HSE06 ΔSCF on r2SCAN geometries predicts that a Ga atom (neighbours O at 1.82, 1.84 and 1.88 Å; H at 1.63 Å; nearest metal In at 2.89 Å; 1.63 Å from the defect) at interstitial H (charge -1; as H on metal; nearest metals Ga at 1.6 Å, In at 2.1 Å, Zn at 2.6 Å, Zn at 3.2 Å and Zn at 3.3 Å) in amorphous InGaZnO$_{4}$ quenched at 3 K/ps (remark: not checked against measurements; a learned potential made the glass; usually not the lowest form at this charge; includes a lasting rearrangement of the glass; without the cell's charged background, about 0.2 eV higher per unit of positive charge) has an E$_{B}$(Ga 2p) − ⟨E$_{B}$(Ga 2p, defect-free film)⟩ of -0.12 eV.